{"compound": "diffusion of the interstitial O along the (211) twin boundary in C11b MoSi2", "method": "DFT (r2SCAN)", "remark": "not checked against measurements", "segregation energy relative to the same defect in bulk MoSi2 (negative = favourable) [eV]": -2.15}